Calculated properties

Sr(BF4)3 [P63/m] was studied in r2SCAN, where its mean on-site force constant Φ$_{ii}$ of Sr equals 90 N/m, its mean on-site force constant Φ$_{ii}$ of B equals 426 N/m and its mean on-site force constant Φ$_{ii}$ of F equals 200 N/m.

KCu2NbS4 [Ama2] was studied in r2SCAN, where its mean on-site force constant Φ$_{ii}$ of K equals 10 N/m, its mean on-site force constant Φ$_{ii}$ of Cu equals 87 N/m, its mean on-site force constant Φ$_{ii}$ of Nb equals 417 N/m and its mean on-site force constant Φ$_{ii}$ of S equals 147 N/m.

Within r2SCAN, AlZnON [#29] is found to have a mean on-site force constant Φ$_{ii}$ of Zn of 175 N/m, a mean on-site force constant Φ$_{ii}$ of Al of 388 N/m, a mean on-site force constant Φ$_{ii}$ of O of 281 N/m and a mean on-site force constant Φ$_{ii}$ of N of 300 N/m.

Sn$_6$Fe$_6$Sc [#191] was studied in r2SCAN, where its mean on-site force constant Φ$_{ii}$ of Sc equals 82 N/m, its mean on-site force constant Φ$_{ii}$ of Fe equals 121 N/m and its mean on-site force constant Φ$_{ii}$ of Sn equals 136 N/m.

Within r²SCAN+U+rVV10, titanium trichloride [#15] is found to have a mean on-site force constant Φ$_{ii}$ of Ti of 185 N/m and a mean on-site force constant Φ$_{ii}$ of Cl of 90 N/m.

TiAg$_3$F$_7$ [#160] was studied in r2SCAN, where its mean on-site force constant Φ$_{ii}$ of Ag equals 64 N/m, its mean on-site force constant Φ$_{ii}$ of Ti equals 420 N/m and its mean on-site force constant Φ$_{ii}$ of F equals 110 N/m.

Within r2SCAN, lithium orthoniobate [#31] is found to have a mean on-site force constant Φ$_{ii}$ of Li of 74 N/m, a mean on-site force constant Φ$_{ii}$ of Nb of 754 N/m and a mean on-site force constant Φ$_{ii}$ of O of 228 N/m.

MnSr$_2$N$_3$ [#2] was studied in r2SCAN, where its mean on-site force constant Φ$_{ii}$ of Sr equals 103 N/m, its mean on-site force constant Φ$_{ii}$ of Mn equals 528 N/m and its mean on-site force constant Φ$_{ii}$ of N equals 207 N/m.

Within r2SCAN, Al$_4$Sc$_2$Ba$_6$O$_{15}$ [#13] is found to have a mean on-site force constant Φ$_{ii}$ of Ba of 115 N/m, a mean on-site force constant Φ$_{ii}$ of Sc of 227 N/m, a mean on-site force constant Φ$_{ii}$ of Al of 445 N/m and a mean on-site force constant Φ$_{ii}$ of O of 192 N/m.

Within r²SCAN+U, monoclinic Y₂MnF₈ [C2/m, No. 12] is found to have a mean on-site force constant Φ$_{ii}$ of Y of 252 N/m, a mean on-site force constant Φ$_{ii}$ of Mn of 102 N/m and a mean on-site force constant Φ$_{ii}$ of F of 111 N/m.

Mg2ScCr3S8 [R-3m] was studied in r2SCAN, where its mean on-site force constant Φ$_{ii}$ of Mg equals 111 N/m, its mean on-site force constant Φ$_{ii}$ of Sc equals 149 N/m, its mean on-site force constant Φ$_{ii}$ of Cr equals 180 N/m and its mean on-site force constant Φ$_{ii}$ of S equals 141 N/m.

phosphorus pentabromide [#57] was studied in r²SCAN+rVV10, where its mean on-site force constant Φ$_{ii}$ of P equals 320 N/m and its mean on-site force constant Φ$_{ii}$ of Br equals 80 N/m.